{"compound": "HfNi2Si2", "space_group": "I4/mmm", "method": "HISS", "remark": "without LO-TO splitting", "highest zone-center phonon [cm⁻¹]": 508}
{"compound": "Nb5Mo3", "space_group": "P4/mmm", "system": "+2% biaxial strain in (100), no Poisson relaxation", "method": "PBEsol", "remark": "without LO-TO splitting", "highest zone-center phonon [cm⁻¹]": 237}
{"compound": "CaInCrF6", "space_group": "P312", "method": "r²SCAN", "remark": "without LO-TO splitting", "highest zone-center phonon [cm⁻¹]": 507}
{"compound": "Nb5Ru", "space_group": "P4/mmm", "method": "PBEsol", "remark": "without LO-TO splitting", "highest zone-center phonon [cm⁻¹]": 251}
{"compound": "ThOHBr", "space_group": "R-3m", "method": "r²SCAN+D3(BJ)", "remark": "without LO-TO splitting", "highest zone-center phonon [cm⁻¹]": 1295}
{"compound": "Y2BiO2", "space_group": "I4/mmm", "method": "PBEsol", "remark": "without LO-TO splitting", "highest zone-center phonon [cm⁻¹]": 535}
{"compound": "In3AuSb4", "space_group": "I-42m", "method": "PBEsol", "remark": "without LO-TO splitting", "highest zone-center phonon [cm⁻¹]": 171}
{"compound": "Zn2SSe", "space_group": "P-4m2", "method": "PBEsol", "remark": "without LO-TO splitting", "highest zone-center phonon [cm⁻¹]": 286}
{"compound": "Si2Ge3C", "space_group": "Imm2", "system": "external pressure of 5 GPa", "method": "PBEsol", "remark": "without LO-TO splitting", "highest zone-center phonon [cm⁻¹]": 676}
{"compound": "Ti2Ru3IrAl2", "space_group": "I-4m2", "method": "PET-MAD-S 1.6 (machine-learned potential)", "remark": "without LO-TO splitting", "highest zone-center phonon [cm⁻¹]": 383}
{"compound": "Sc3PtIn2", "space_group": "P4/mmm", "method": "r²SCAN", "remark": "without LO-TO splitting", "highest zone-center phonon [cm⁻¹]": 242}
{"compound": "TiNb5Sb2", "space_group": "P-4m2", "method": "HSE06", "remark": "without LO-TO splitting", "highest zone-center phonon [cm⁻¹]": 283}